Calculated properties

[r²SCAN] amorphous In-Ga mixed oxide with a molar In-to-Ga ratio of 2:1, Ga atom (bonded to 5 O; 3.50 Å from the defect) at interstitial H (charge +1; as a hydroxyl; nearest metals In at 2.3 Å, In at 2.6 Å, In at 2.7 Å, In at 2.7 Å and Ga at 3.0 Å) (remark: such values missed their lab check; a learned potential made the glass): C_Q(⁷¹Ga) = 9.1 MHz, electric-field-gradient (EFG) asymmetry η = 0.10
[r2SCAN ΔSCF on HSE06 geometries] amorphous InGaZnO4 capped with amorphous SiO2 (model no. 2), O atom (bonded to 1 H at 1.01 Å, 1 Ga at 1.89 Å and 1 In at 2.19 Å; bonded to the added H; 4.7 Å into the amorphous InGaZnO4 from the interface) at Al on Ga's site with added H (charge +1; 6.3 Å into the amorphous InGaZnO4 from the interface) in a stack (remark: atoms' shifts narrowly missed their lab check; one small model of the interface; includes a wider rearrangement of the stack): XPS binding-energy shift of O 1s from the same atom's defect-free value = 1.77 eV
[r²SCAN] monoclinic ZrO2, O-site As (AsO), O site with Zr coordination number 3 and average bond distance 2.09 Å, supercell moment 1 μB for charge +6, 0 μB for charge +5, metastable atomic arrangement for charge +5 (remark: it has rearranged away from the named sites; one charge is never the lowest (negative U); an unsure charge correction; from an extrapolated curve; such values missed their lab check): reorganisation energy λ for q = +6, starting at the q = +5 equilibrium geometry = 1.16 eV, Huang–Rhys factor S for relaxation in charge state +6 from the geometry of charge state +5 = 38
[r2SCAN with semicore states] amorphous-phase In2O3, In atom (bonded to 6 O at 2.10 to 2.32 Å), pristine structure from quench run 5 (remark: such values missed their lab check, which had only other elements; a learned potential made the glass): indium-115 quadrupolar coupling C_Q = -147 MHz
[r²SCAN] cubic GaAs, Si–Cu complex (SiGa–CuGa), charge state -1: Q_As (Bader, single atom at r = 4.2 Å from the defect centre) = -0.76 e, average partial charge from Bader analysis of 2 gallium atoms 4.5 Å away from the defect center = 0.66 e, average partial charge from Bader analysis of 4 gallium atoms 5.3 Å away from the defect center = 0.66 e, Q_Ga (Bader, single atom at r = 5.9 Å from the defect centre) = 0.66 e
[HSE06 (partly with r2SCAN force constants) + T-matrix] diamond cubic Si, substitutional Y atom (YSi), relaxed off-site Y configuration, +1 charge state (remark: not checked against measurements; rough, as its electronic state depends on the k-points): ν_res, lowest resonant scattering frequency of phonons, sharp or broad, from phase shifts = 1.9 THz
[PBEsol on HSE06 geometries] ordered Hf0.5Zr0.5O2 in Pc, #7, Sr–Sc complex (SrHf–ScHf), polar orthorhombic phase, Hf and Zr in alternate (001) planes, charge 0, spin 1/2, about C1 symmetry, nucleus: O with 1 O at 2.08 Å, 1 Hf at 2.10 Å, 1 Zr at 2.12 Å and 1 Sr at 2.32 Å, with the most spin (remark: a lower, rearranged state exists): ¹⁷O isotropic hyperfine coupling constant = -37.9 MHz, ¹⁷O anisotropic HFCC A_aniso (A∥ = A_iso + 2A_aniso) = -79.4 MHz, electric quadrupole interaction constant eQV_zz/h of O-17 = -7.55 MHz, local spin population from Voronoi analysis = 0.505 electrons
[PBE0-D3(BJ)/SMD//B3LYP-D4] aqueous-phase reaction of OH⁻ with Si(SiH3)(OH)2-SiH3 (Si cluster model) that breaks the Si-Si bond, associative path, 1 extra explicit water, 1 M etchant (remark: this method missed its lab check; with so few waters the separated reactants lie too high, so the etchant seems too reactive): complexation free energy at 25 °C (reactant complex minus separated reactants) = -32.4 kJ/mol, Gibbs activation energy ΔG‡ of TS1 measured from the separate reactants (2 H transfers with formation of the Si-O bond, 25 °C) = 14.6 kJ/mol, ΔG(INT1, adduct) at 25 °C relative to separated reactants = -17.7 kJ/mol, Gibbs free energy ΔG at 25 °C of the second transition state, in which the Si–Si bond breaks, referenced to infinitely separated reactants = -10.4 kJ/mol, second-intermediate free energy referenced to the free reactants (bond broken, entering group bonded to the centre, 25 °C) = -44.7 kJ/mol, Gibbs energy ΔG of transition state 3 (hydrogen transfer step) with respect to infinitely separated reactants at 25 °C = -37.3 kJ/mol